Computed values

PBEsol predicts that magnesium-doped zinc blende ZnO, 50 at.% on the cation sublattice (no applied stress, one SQS realization with cell contents Zn₂₄Mg₂₄O₄₈) (remark: not checked against measurements) has an energy relative to the wurtzite phase of 32.0 meV per formula unit.
r2SCAN gives sphalerite-type AlN with Zn and Si occupying 16.7% and 16.7% of the cation sublattice, respectively (no applied stress, one SQS realization with cell contents Al₃₂Zn₈Si₈N₄₈) (remark: not checked against measurements) an energy relative to the wurtzite phase of 0.1 meV per formula unit.
LDA predicts that zinc blende AlN with Cr on 33.3% of the cation sites (stress-free, one quasi-random Al32Cr16N48 cell) (remark: not checked against measurements; a structure has almost no gap, so the k-mesh may be too coarse; an electronic state is unsure) has an energy relative to the wurtzite phase of -42.7 meV per formula unit.
r2SCAN predicts that Zn/Mo co-doped rocksalt GaN with 12.5% Zn and 4.17% Mo on the cation sites (no applied stress, one SQS realization with cell contents Ga₄₀Zn₆Mo₂N₄₈) (remark: the same calculation in r2SCAN+rVV10 missed its lab check) has an energy relative to the wurtzite phase of 791.9 meV per formula unit.
r2SCAN predicts that rock salt GaN with Sc on 33.3% of the cation sites (stress-free, one quasi-random Ga32Sc16N48 cell) (remark: the same calculation in r2SCAN+rVV10 missed its lab check) has an energy relative to the wurtzite phase of 420.9 meV per formula unit.
r2SCAN predicts that zinc blende AlN with Sb on 16.7% of the cation sites (stress-free, one quasi-random Al40Sb8N48 cell) (remark: not checked against measurements) has an energy relative to the wurtzite phase of 11.4 meV per formula unit.
PBEsol predicts that Sc-doped layered hexagonal GaN (45.8% of cation sites, layers held flat) (no applied stress, one SQS realization with cell contents Ga₂₆Sc₂₂N₄₈) (remark: not checked against measurements) has an energy relative to the wurtzite phase of 92.9 meV per formula unit.
r2SCAN+rVV10 gives zinc and tantalum co-doped GaN, hexagonal BN-like polymorph with planarity enforced, 16.7% and 8.33% of cation sites respectively (no applied stress, one SQS realization with cell contents Ga₃₆Zn₈Ta₄N₄₈) (remark: not checked against measurements) an energy relative to the wurtzite phase of 372.1 meV per formula unit.